HfTi2O6 in Cm, spin-paired calculation by r²SCAN -> calculated density 5.98 g cm⁻³, cohesive energy 7.09 eV atom⁻¹
Hf3Ti6Sn2C6Sb4 in P-31m by r²SCAN -> calculated density 7.49 g cm⁻³, E_hull (compound itself excluded from the hull) 46 meV atom⁻¹, cohesive energy 5.96 eV atom⁻¹, electronic density of states at the Fermi level N(EF) 0.36 per eV per atom
lead disulfide in P-3m1 by r²SCAN+rVV10 -> calculated density 6.18 g cm⁻³, E_hull (compound itself excluded from the hull) 359 meV atom⁻¹, cohesive energy 3.17 eV atom⁻¹
YRhMoO6 in P-31c by r²SCAN -> calculated density 5.72 g cm⁻³, E_hull (compound itself excluded from the hull) 81 meV atom⁻¹, cohesive energy 5.84 eV atom⁻¹
bismuth(III) chloride in P63/mmc by r²SCAN+D4 -> calculated density 3.93 g cm⁻³, E_hull (compound itself excluded from the hull) 93 meV atom⁻¹ [lab value: BiCl3 (Pna21): density = 4.75 g/cm³ (given as specific gravity)]
Ge9Se16F4 in I-4 by r²SCAN+rVV10 -> calculated density 4.57 g cm⁻³, E_hull (compound itself excluded from the hull) 14 meV atom⁻¹, cohesive energy 3.55 eV atom⁻¹
Zn2AlSbN4 in Pc by r²SCAN+rVV10 -> calculated density 5.76 g cm⁻³, cohesive energy 4.11 eV atom⁻¹
HfZnGe in I4/mmm by r²SCAN -> calculated density 10.35 g cm⁻³, E_hull (compound itself excluded from the hull) 0 meV atom⁻¹, cohesive energy 4.37 eV atom⁻¹, electronic density of states at the Fermi level N(EF) 0.33 per eV per atom
rhombohedral perovskite mercury titanate in R3c by r²SCAN+rVV10 -> calculated density 8.64 g cm⁻³, cohesive energy 5.00 eV atom⁻¹
CsTi3O6 in Immm by r²SCAN -> calculated density 4.19 g cm⁻³, E_hull (compound itself excluded from the hull) -11 meV atom⁻¹, cohesive energy 6.29 eV atom⁻¹, electronic density of states at the Fermi level N(EF) 0.37 per eV per atom
Li2SrC3 in I4/mmm by r²SCAN -> calculated density 3.07 g cm⁻³, cohesive energy 4.81 eV atom⁻¹
layered perovskite Sr2MoO4 in I4/mmm by r²SCAN -> calculated density 5.61 g cm⁻³, E_hull (compound itself excluded from the hull) -7 meV atom⁻¹, cohesive energy 5.69 eV atom⁻¹, electronic density of states at the Fermi level N(EF) 0.14 per eV per atom
Mg12TiV5O18 in C2/m by r²SCAN+U -> calculated density 4.23 g cm⁻³, E_hull (compound itself excluded from the hull) 45 meV atom⁻¹
Ag2Nb2VO7F3 in P21 by r²SCAN -> calculated density 5.58 g cm⁻³, cohesive energy 5.42 eV atom⁻¹
Ag4Ir4O13 in F-43m by r²SCAN -> calculated density 9.15 g cm⁻³, E_hull (compound itself excluded from the hull) 54 meV atom⁻¹, cohesive energy 4.23 eV atom⁻¹, electronic density of states at the Fermi level N(EF) 0.55 per eV per atom
BaPbTe2 in I41/amd by r²SCAN+rVV10 -> calculated density 6.41 g cm⁻³, E_hull (compound itself excluded from the hull) 41 meV atom⁻¹, cohesive energy 3.84 eV atom⁻¹
Zr2SeS3 in Imm2 by r²SCAN+rVV10 -> calculated density 4.12 g cm⁻³, E_hull (compound itself excluded from the hull) 11 meV atom⁻¹, cohesive energy 5.71 eV atom⁻¹
LiMg2Pt in Fm-3m by r²SCAN -> calculated density 6.41 g cm⁻³, E_hull (compound itself excluded from the hull) -48 meV atom⁻¹, cohesive energy 3.32 eV atom⁻¹, electronic density of states at the Fermi level N(EF) 0.35 per eV per atom
corundum-type Mg4Ta2O9 by r²SCAN -> calculated density 6.22 g cm⁻³, E_hull (compound itself excluded from the hull) -24 meV atom⁻¹, cohesive energy 6.31 eV atom⁻¹
SeO2 in Pbcm by r²SCAN -> calculated density 4.15 g cm⁻³, E_hull (compound itself excluded from the hull) 36 meV atom⁻¹, cohesive energy 3.41 eV atom⁻¹ [lab value: SeO2 (downeyite, P42/mbc): density = 4.15 g/cm³]
TaMo7Ge4Si12 in I4/mmm by r²SCAN -> calculated density 7.36 g cm⁻³, E_hull (compound itself excluded from the hull) 63 meV atom⁻¹, cohesive energy 5.30 eV atom⁻¹, electronic density of states at the Fermi level N(EF) 0.22 per eV per atom
Pb3Ta2S4 in P-3m1 by vdW-DF3-opt2 -> calculated density 9.12 g cm⁻³, E_hull (compound itself excluded from the hull) 30 meV atom⁻¹, electronic density of states at the Fermi level N(EF) 0.33 per eV per atom
Li2AgAuGa4O8 in P2/m by r²SCAN -> calculated density 7.26 g cm⁻³, cohesive energy 4.50 eV atom⁻¹
RbKPbSnBr2Cl4 in P21/m by r²SCAN+rVV10 -> calculated density 4.14 g cm⁻³, E_hull (compound itself excluded from the hull) 20 meV atom⁻¹, cohesive energy 3.27 eV atom⁻¹
Ce2Y2FeCo3Si4 in Cmm2 by r²SCAN -> calculated density 6.11 g cm⁻³, E_hull (compound itself excluded from the hull) 33 meV atom⁻¹, cohesive energy 5.10 eV atom⁻¹, electronic density of states at the Fermi level N(EF) 0.83 per eV per atom
ScCo2NiB in P4/mmm by r²SCAN -> calculated density 6.63 g cm⁻³, E_hull (compound itself excluded from the hull) 83 meV atom⁻¹, electronic density of states at the Fermi level N(EF) 0.13 per eV per atom
BaCuSeCl in P4/nmm by r²SCAN -> calculated density 5.30 g cm⁻³, E_hull (compound itself excluded from the hull) 118 meV atom⁻¹, cohesive energy 4.09 eV atom⁻¹
Si9C9F in P3m1 by r²SCAN+rVV10 -> calculated density 3.17 g cm⁻³, E_hull (compound itself excluded from the hull) 30 meV atom⁻¹, cohesive energy 6.47 eV atom⁻¹
Y2CoP in P63/mmc by r²SCAN -> calculated density 4.95 g cm⁻³, cohesive energy 4.92 eV atom⁻¹, electronic density of states at the Fermi level N(EF) 0.619 per eV per atom
Ba3Ti2O5Br2 in I4/mmm by r²SCAN+rVV10 -> calculated density 5.71 g cm⁻³, E_hull (compound itself excluded from the hull) 73 meV atom⁻¹, cohesive energy 5.83 eV atom⁻¹, electronic density of states at the Fermi level N(EF) 0.16 per eV per atom
La3AlTe6 in P21212 by r²SCAN -> calculated density 6.12 g cm⁻³, cohesive energy 4.44 eV atom⁻¹
magnesium diarsenate in C2/c by r²SCAN -> calculated density 3.96 g cm⁻³, cohesive energy 4.69 eV atom⁻¹ [lab value: Mg2As2O7 (thortveitite type, C2/m): density = 3.982 g/cm³ (directly measured density)]